Within DFT (LDA), orthorhombic Rb<sub>2</sub>ZrClI<sub>2</sub>Br<sub>3</sub> [Fmm2] (remark: doubtful: the cell and its end members may not have kept one structure) is found to have a mixing energy relative to Rb<sub>2</sub>ZrClBr<sub>5</sub> and Rb<sub>2</sub>ZrClI<sub>5</sub> in the I4mm structure of 3.788 meV atom⁻¹.
Within DFT (LDA), tetragonal Rb<sub>2</sub>ZrClI<sub>4</sub>Br [I4mm] (remark: doubtful: the cell and its end members may not have kept one structure) is found to have a mixing energy relative to Rb<sub>2</sub>ZrClBr<sub>5</sub> and Rb<sub>2</sub>ZrClI<sub>5</sub> in the I4mm structure of -4.557 meV atom⁻¹.